| formula | symmetry | theory | calculated absorption edge offset above E_g [eV] | direct absorption onset at α = 10 μm⁻¹ [eV] | absorption coefficient at 589 nm from direct transitions [per μm] | maximum theoretical PV efficiency for a 0.5-micrometer-thick absorber (direct absorption only) [%] |
|---|---|---|---|---|---|---|
| Co2NiO6 | C2/m, #12 | r2SCAN+U+rVV10 shifted to the HSE06 gap | 0.11 | 2.76 | 0.00 | 13.9 |
| AlAsTe | Pca21, #29 | r2SCAN shifted to the HSE06 gap | 1.06 | 2.16 | 6.2 | 8.3 |